Computed values

HgP$_2$ (P4$_3$2$_1$2); DFT-r2SCAN (remark: no self-trapped carrier was found); hole self-trapping energy 0.00 eV
ScLa$_3$O$_6$ (R$\bar{3}$); r2SCAN+rVV10; density 5.66 g/cm³; energy above competing phases 61 meV/atom; cohesive energy 7.14 eV/atom
rock-salt RbI (Fm-3m), (100) surface; DFT-r2SCAN; ionization energy 5.86 eV; vs observed: RbI (Fm-3m): ionisation energy = 7.3 eV (photoemission threshold)
InSmBa$_2$Se$_5$ (Cmc2$_1$), neutral vacant selenium site, at the Se-rich extreme; r2SCAN+rVV10; formation energy 2.09 eV
In$_{12}$ScY$_{11}$S$_{36}$ (Pm); HSE06+D3; calculated band gap 3.02 eV
cubic Laves phase Rh$_2$Y; DFT-r2SCAN (remark: +3.29 eV and +3.88 eV on other faces); adsorption energy of C less that of O by r2SCAN 3.171 eV
CrSb$_7$As$_{24}$Te$_{48}$ (Cm); r2SCAN+rVV10; formation energy -0.02 eV per atom
beta-Ti$_2$Se; DFT-r2SCAN; magnetic moment 0.00 μB per atom
Zr$_2$GeSiTe$_2$ (P$\bar{4}$m2); r2SCAN+rVV10; density 6.60 g/cm³; cohesive energy 5.22 eV/atom; states at Fermi level 0.195 per eV per atom
V$_8$NH$_2$ (C2/m); DFT-r2SCAN; shear modulus 68 GPa; Young's modulus 183 GPa
Fe3Ga2 (R-3m); DFT-r2SCAN; energy of the cheapest swap of two unlike atoms 1.08 eV
SmK$_2$F$_5$ (Pnma); DFT-HSE06 (remark: 4f levels left out); calculated band gap 9.07 eV